Calculated properties

According to r2SCAN+rVV10, the band of the N-H stretch of weakly hydrogen-bonded NH bonded to Hf and Si (one mode per cell) at the reacting site after the step N-H* + Hf(NEtMe)4 → N-Hf(NEtMe)3* + HNEtMe on (0001) surface of β-Si3N4 bearing 6.0 NH2 and 6.0 NH per square nanometer (cell area 1.5 nm²) (remark: such values missed their lab check in r2SCAN+rVV10; the product may have lower forms; rough for a hydrogen-bonded group) has a Morse-estimated fundamental ν_01 of 3353 cm⁻¹.